Computed values

Within DFT-PBEsol, the (110) face of K2NiF6 (dipotassium hexafluoronickelate) (space group Fm-3m, #225) (8.6 Å film) is found to have an ionization potential of 7.90 eV.
Within hybrid DFT (HSE06), RbKMn2Cl6 (space group Cmmm) is found to have a net magnetization of 1.00 μB per atom.
Ag5CuAu2 (space group Pmm2) was studied in DFT-PBEsol, where its computed energy gap equals 0.00 eV.
Within DFT (LDA), Co (cobalt metal) (space group P6/mmm, #191) is found to have a DOS near E_F (about ±0.2 eV) of 0.854 states/eV per atom, a mean Fermi velocity ⟨v_F⟩ of 3.079 10⁵ m/s, a spin polarisation near the Fermi level of -44.03 % and a maximum site-projected spin moment of 1.585 μB. When Co (P63/mmc) is measured, the ordered moment is 1.72 μB (for Co, 0 K, neutron diffraction).